Computed values

optB88-vdW gives orthorhombic B1 Cu1 S2 [Amm2] a volume of 16.2 Å³ per atom. PET-OMAD-S (machine-learned potential) gives trigonal Ge5 Sn7 [P3m1] an elastic constant C44 of 16.65 GPa, a Poisson's ratio (Hill average) of 0.308, a Vickers hardness (empirical estimate) of 3.032 GPa, a longitudinal speed of sound in a polycrystal of 3.599 km/s, a transverse speed of sound in a polycrystal of 1.896 km/s and an elastic Debye temperature of 204.1 K.